scandium nitride [P6_3mc, #186], at the lattice parameters of GaN
functional: PBEsol
C11: 345.9 GPa
C12: 308.5 GPa
C13: 322.0 GPa
C33: 251.1 GPa
C44: 29.32 GPa